At the PBEsol level, wurtzite beryllium telluride (-1.5% biaxial strain in the (0001) plane) shows a strain perpendicular to the (0001) plane of 0.515 %.

At the PBEsol level, rhombohedral MgZnSi2O6 (R3) shows an incompressibility of 202 GPa.